Calculated properties

| formula | system | functional | remark | me* [m_0] |
|---|---|---|---|---|
| α-vanadium pentoxide | +1% biaxial strain in the (100) plane, other dimensions held | PBEsol | doubtful | 2.71 |